According to optB88-vdW, Sn7Ge4Si [P3m1] has a density of states within about 0.4 eV of the Fermi level of 0.136 states/eV per atom.
At the LDA level, CuAg₂SbS₄ [No. 121] (remark: doubtful: the average over energy may be far from the value at the Fermi level itself, and can even change the other way) shows a density of states within about 0.4 eV of the Fermi level of 0.238 states/eV per atom.
According to HSE06, a neutral nickel vacancy defect (Vac_{Ni}) (next to 6 Fe, 2 Mn, 3 Ni and 1 Pd) in Ni₅PdFe₄Mn₂ [No. 10] (24-atom cell) has a density of states within about 0.4 eV of the Fermi level of 0.365 states/eV per atom, a spin polarisation near the Fermi level of -39.50 %, a net spin moment of the cell of 46.77 μB and a largest spin moment on one atom of 3.909 μB.
According to optPBE-vdW, indium at the platinum position (In_{Pt}) in Pt₂Nb [No. 71] (1 in 18) has a density of states within about 0.4 eV of the Fermi level of 0.549 states/eV per atom.
According to LDA, MnAgSe₂ [No. 164] has a density of states within about 0.4 eV of the Fermi level of 0.404 states/eV per atom, a spin polarisation near the Fermi level of 78.76 % and a largest spin moment on one atom of 4.205 μB.
According to PBEsol, Sb substituting for P in U2PN2 [P-3m1] (1 in 6) has a density of states within about 0.4 eV of the Fermi level of 1.731 states/eV per atom, a spin polarisation near the Fermi level of 36.98 % and a largest spin moment on one atom of 0.710 μB.
According to TPSS, PtW [No. 51] has a density of states within about 0.4 eV of the Fermi level of 0.608 states/eV per atom.
According to MS-B86bl, a neutral carbon vacancy defect (Vac_{C}) in Ti₃CN₂ [No. 129] (48-atom cell) has a density of states within about 0.4 eV of the Fermi level of 0.350 states/eV per atom.
At the LDA level, Pt substituting for Pd in PdTl2 [I4/mcm] (1 in 8) shows a density of states within about 0.4 eV of the Fermi level of 0.433 states/eV per atom.
According to r2SCAN+SOC, a neutral platinum vacancy defect (Vac_{Pt}) (site 4 of 4) in AuPt₉Nb₂ [No. 123] (24-atom cell) has a density of states within about 0.4 eV of the Fermi level of 0.482 states/eV per atom.
According to r²SCAN, PtY₃Mg₃Si₂ [No. 157] has a density of states within about 0.4 eV of the Fermi level of 0.335 states/eV per atom.
At the PBEsol level, Cd substituting for In in Y3Co3In [Cmcm] (1 in 6) shows a density of states within about 0.4 eV of the Fermi level of 0.936 states/eV per atom, a spin polarisation near the Fermi level of -7.59 %, a net spin moment of the cell of 4.55 μB and a largest spin moment on one atom of 0.489 μB.